Formula & Symmetry & Case & Functional & Calculated VBM–CBM gap [eV] \\
\hline
InRh$_{5}$Ta$_{4}$ & P4/mmm, tetragonal & (1 1 0) facet, d$_{slab}$ = 8.1 Å & HSE12s & 0.00 \\